Simulation summary

ordered W0.5Mo0.5O3 in P4cc, biaxially strained by +2% in the (110) plane by PET-OMat-S (machine-learned potential) -> volume per atom 14.7 Å³/atom
Zn4LaLiGe4 in P4mm, uniaxial strain ε = -1.5% along [110] by TPSS -> electronic density of states near the Fermi level (within about 0.2 eV) 0.180 states/eV per atom